Calculated properties

According to DFT (PBEsol), AgNiIn2Bi2 intermetallic (F222, orthorhombic) (remark: without LO-TO splitting) has a highest-frequency Γ mode without LO–TO splitting of 152 cm⁻¹.

According to GFN1-xTB (tight binding), GeSiC (Imm2, orthorhombic) (ε_[100] = +1.5%, uniaxial) (remark: without LO-TO splitting) has a highest-frequency Γ mode without LO–TO splitting of 555 cm⁻¹.

According to vdW-DF3-opt1, zinc silicide (Zn2Si) (Fm-3m, cubic) (remark: without LO-TO splitting) has a highest-frequency Γ mode without LO–TO splitting of 241 cm⁻¹.

According to HSE12s, Ti4AlC2S (P-6m2, hexagonal) (remark: without LO-TO splitting) has a highest-frequency Γ mode without LO–TO splitting of 661 cm⁻¹.